Simulation summary

[ωB97M(2)//PBE0-D3(BJ)] gas-phase reaction Al(tBu)3 + H2O → Al(tBu)2(OH) + isobutane (remark: not checked against measurements): ΔH_298K for the reaction = -172.7 kJ mol⁻¹
[ωB97M-V//ωB97X-D3(BJ) (ωB97X-V for some structures)] gas-phase oxidative addition of Si2H6 to Ru(C6H6) to form Ru(C6H6)(SiH3)2 (remark: this method missed its lab check on transition metals' reaction enthalpies; a species has a lower, rearranged form; the bond is only partly broken in the product; a species is a high-lying triplet, not what would really form): 298 K reaction enthalpy = -157.2 kJ mol⁻¹, reaction Gibbs energy Δ_rG at 100 °C and 1 bar = -103.9 kJ mol⁻¹, reaction Gibbs energy Δ_rG at 200 °C and 1 bar = -88.9 kJ mol⁻¹, reaction Gibbs energy Δ_rG at 300 °C and 1 bar = -74.0 kJ mol⁻¹, reaction Gibbs energy Δ_rG at 400 °C and 1 bar = -59.2 kJ mol⁻¹